First-principles data

## chalcopyrite MgSiP2 (I-42d)
GW (G0W0@r2SCAN) results
calculated energy gap: 2.34 eV
experiment: band gap = 2.03 eV (chalcopyrite)

## Li2CuHgF6 (P21/c)
DFT-HSE06 results
size of the largest magnetic moment inside any copper atomic sphere: 0.82 Bohr magnetons